DFT results

formula  symmetry  case  functional  remark  result  observed
TiO₂:Ba,H (rutile, 1 Ba_Ti + 2 H_i in 8 f.u.)  -  lowest arrangement found, stress-free, space group Cm, the ideal rutile cell's axes a ≤ b  PBEsol  not checked against measurements; the rutile cell is partly reconstructed  a 4.941 Å; cell length b 5.188 Å; c-axis lattice constant 2.979 Å; formula unit volume Vfu 37.34 Å3; largest absolute difference between a cell angle and 90° 12.1 deg  -
Ru  P63/mmc  -  r2SCAN  -  a 2.704 Å; c-axis lattice parameter 4.263 Å  -
the 180° domain wall on (10-10) in wurtzite Al0.917Y0.083N  -  the zigzag inversion boundary IDB*, one random arrangement of 216 sites  r2SCAN+rVV10  -  a-axis length of the single-domain crystal 3.163 Å; monodomain lattice parameter c 5.032 Å  -
perovskite SrHfO₃ with 2 Sr replaced by Ca in a supercell of 8 formula units  -  one quasi-random cell, stress-free, space group P21/m, pseudocubic axes a ≤ b ≤ c  r2SCAN+rVV10  not checked against measurements  a 4.048 Å; cell length b 4.048 Å; c-axis lattice constant 4.061 Å; formula unit volume Vfu 66.55 Å3; average cation–anion–cation bond angle between linked octahedra 154.3 deg; largest absolute difference between a cell angle and 90° 0.6 deg  -
cubic Ti₂C  -  -  r2SCAN  -  a 8.621 Å  a = 8.6 Å (ordered carbon vacancies, 33 at.% C)
Pca2₁ ZrO₂ with 3.12% Sr on cation sites, compensated by vacancies on 1.56% of O sites  -  (111) film at +3% biaxial strain, one quasi-random Zr31SrO63 cell  r2SCAN+rVV10  not checked against measurements  lattice constant a 5.341 Å; b-axis length 5.131 Å; c-axis lattice parameter 5.152 Å  -
wurtzite-type GaN with lanthanum substituted on 33.3% of the cation sites  -  (0001) film at -1% biaxial strain, one quasi-random Ga32La16N48 cell  LDA  not checked against measurements  lattice constant a 3.361 Å; c-axis lattice parameter 5.516 Å  -
wurtzite-type AlN with gadolinium substituted on 33.3% of the cation sites  -  (0001) film at 0% biaxial strain, one quasi-random Al32Gd16N48 cell  r2SCAN  not checked against measurements  lattice constant a 3.356 Å; c-axis lattice parameter 5.247 Å  -